Task: estimate the DFT-PBE result for the (11-20) surface of ZrMoN2 (P-6m2) (4.5 Å film).
Answer: E_vac − E_F 3.43 eV

Q: What does DFT-PBEsol give for ZrPtSi(110) (F4̄3m) (10.7 Å film)?
A: The mean nearest-neighbour (NN) spacing is 2.548 Å, the vertical distance between the film's topmost and bottommost nuclei is 8.723 Å and the minimum distance between any two atoms is 2.439 Å.

Q: What does DFT-PBE give for MnNiO₂(110) (P4/mmm) (8.7 Å film) (remark: not the ground state; doubtful)?
A: The magnetization M is 1.54 μB/atom.

Q: What does rSCAN give for Sb substituting for Te in Li5GaN2Te (P4/mmm) (1 in 4) (remark: doubtful)?
A: The net μ_spin per cell is 1 μ_B.